PBEsol ΔSCF on r²SCAN+rVV10 geometries predicts that a surface O atom (bonded to 2 Hf, and to Si of the adsorbate; level with the adsorbate-free surface's top heavy atom) beside reacted SiMe3Cl (split into C3H9Si (on O) and Cl (on Hf)) on monoclinic HfO2 with a fluorinated (001) face carrying bridging fluorine at an areal density of 7.6 nm⁻² (surface coverage 0.95 nm⁻²) (remark: its lab check passed, but had no case like this; one of several forms of this termination; the surface is metastable, as it has a lower form; other products may be lower) has an E_B(O 1s) (adsorbate-free surface E_vac = 0, calibrated to one experimental line) of 537.07 eV and a XPS chemical shift of O 1s from the substrate component of 0.55 eV.